Simulation summary

formula, symmetry, system, expt., theory, remark, result
NiBe7B2, "I4/mmm, tetragonal", -, -, r2SCAN, -, ΔHf -0.08 eV/atom
YIrPtSi2, P4/nmm, -, -, r2SCAN, -, ΔHf -1.20 eV/atom
Rb2KAu3P2, R-3m, -, -, r²SCAN+rVV10, -, atomic volume 27.9 Å³ per atom
NpGa6, P4/nbm, -, -, "the Hubbard-I limit (on PBEsol, with multiplets scaled as the lanthanides' are)", -, f-ion valence in the Hubbard-I approximation 3; energy to transfer an electron from the valence band to the f shell (Hubbard-I) 3.2 eV
Cs2LiInF6, Fm-3m, -, -, r2SCAN, -, electronic dielectric constant 2.36; lowest zone-center optical phonon frequency 85 cm^-1; frequency of the highest optical mode at the Γ point (LO–TO splitting included) 455 cm^-1
Ra2AcNbO6, "P21, monoclinic", -, -, HSE06, -, net spin moment 0.00 μB per atom
CrWMo2O6, "R3, rhombohedral", -, -, r²SCAN+U, -, net spin moment 0.00 μB per atom
Cs2CoF6, Fm-3m, -, -, r²SCAN+U, -, crystallographic density Dx 4.13 g/cm^3
GdVWO6, P312, element: Li, -, r2SCAN, -, maximum strain on full Li insertion 9.9 %; average Li insertion potential 1.25 V; interstitial lithium storage capacity 54 mAh/g
vanadium monoxide, "P-6m2, hexagonal", -, "VO (face-centred cubic, Fm-3m): formation enthalpy = -431.8 kJ/mol, or -2.238 eV/atom (298 K)", r²SCAN+U, -, ΔHf -2.09 eV/atom
LuBi3O6, "R3, rhombohedral", -, -, r²SCAN+rVV10, -, net spin moment 0.00 μB per atom
La2HfO5, "C2/c, monoclinic", -, -, r2SCAN, -, crystallographic density Dx 7.31 g/cm^3; cohesive energy (E_coh) 7.30 eV/atom
Zn2Si2BN5, "P21, monoclinic", -, -, r2SCAN, -, atomic volume 9.2 Å³ per atom
Y13Ni6, Im-3, -, -, r2SCAN, -, crystallographic density Dx 5.16 g/cm^3; ΔE vs. competing phases 64 meV atom⁻¹; cohesive energy (E_coh) 4.47 eV/atom; electronic density of states at the Fermi level N(EF) 1.09 per eV per atom
CaFeF5, "C2/c, monoclinic", -, -, r2SCAN, -, maximum local magnetic moment 3.98 Bohr magnetons; magnetization 0.00 T; energy gain of the FM state over the most stable alternative spin configuration -51.7 meV per magnetic atom
CsCoF4, "Cmcm, orthorhombic", -, -, r²SCAN+U, -, maximum local magnetic moment 3.06 Bohr magnetons; magnetization 0.00 T; energy gain of the FM state over the most stable alternative spin configuration -118 meV per magnetic atom
NaCa2Pt2, "Immm, orthorhombic", -, -, r2SCAN, -, net spin moment 0.00 μB per atom
PbZrF6, Cmme, -, -, PBE0, -, atomic volume 14.3 Å³ per atom
Li2CoSiO4, Pmn21, -, -, r²SCAN+U, -, ΔHf -2.45 eV/atom
nickel dioxide, "Pnnm, orthorhombic", spin-unpolarized, -, r²SCAN+rVV10, -, ΔHf -0.86 eV/atom
ScZrCoSi2, "C2/m, monoclinic", -, -, r2SCAN, the magnetic order is undecided, maximum local magnetic moment 0.89 Bohr magnetons; magnetization 0.18 T; abs(P(EF)) 21 %; energy gain of the FM state over the most stable alternative spin configuration 0.4 meV per magnetic atom
Ba2Cu4Zr3S10, "C2/m, monoclinic", -, -, HSE06, -, computed band-gap energy 1.03 eV
Sr2LuO2(BO3), "Pm, monoclinic", -, -, HSE06, -, ΔHf -3.01 eV/atom
SrCuF4, "I4/mcm, tetragonal", -, -, PBEsol, -, maximum local magnetic moment 0.70 Bohr magnetons; magnetization 0.00 T; energy gain of the FM state over the most stable alternative spin configuration -3 meV per magnetic atom